Compound  Space group  System  Theory  Remark  Minimum distance from Na to its nearest neighbors [Å]
alpha-sodium hydroxide  -  biaxially strained by +3% in the (001) plane  r²SCAN  doubtful  2.290
ordered NaTa0.5Nb0.5O3  R3, rhombohedral  +1.5% strain along [0001], no Poisson relaxation  PBE  doubtful  2.477